GaAl2BN4 (space group P1) by DFT-PBE (remark: doubtful: the cells may differ in a second way, such as a distortion that only some of them made, so their differences needn't come from the stated change) => m_h* (harmonic average over directions) 2.130 m_e, ΔE relative to the Pm configuration -29.06 meV per atom
LaCuHf2O6 (space group P4/mmm) by CHGNet 0.3.0 (machine-learned potential) => volume 13.7 Å^3/atom